DFT results

A surface Cu atom (bonded to 8 Cu, and to O of the adsorbate; level with the adsorbate-free surface's top heavy atom; one of 4 alike) beside intact adsorbed Mo(CO)6 on bare Cu(100) (coverage 0.99 per nm²) was studied in r²SCAN ΔSCF on r²SCAN+rVV10 geometries (remark: its lab check passed, but had no case like this; at best metastable, as a reacted form is lower), where its Cu 2p3/2 BE (vs. EF, one-point calibration to experiment) equals 932.49 eV, its EB(Cu 2p3/2) − EB(substrate Cu 2p3/2) equals -0.32 eV, its initial-state component of the Cu 2p3/2 binding energy shift with respect to the substrate line equals -0.54 eV and its core-hole screening contribution to the Cu 2p3/2 BE shift relative to the substrate signal equals 0.22 eV.
Within r²SCAN ΔSCF on r²SCAN+rVV10 geometries, a surface Cu atom (bonded to 2 H and O, and to B of the adsorbate; 0.5 Å below the adsorbate-free surface's top heavy atom) beside reacted B2H6 (rearranged) on bare, unpassivated (111) Cu₂O (coverage 0.81 per nm²) (remark: its lab check passed, but had no case like this; another termination may be more stable; the surface is metastable, as it has a lower form; includes a rearrangement of the slab; its calibration, in a metal, may not carry over; other products may be lower; less sure for a transition metal in a compound) is found to have a BE(Cu 2p3/2) relative to E_vac of the surface prior to adsorption (single-line experimental calibration) of 937.88 eV.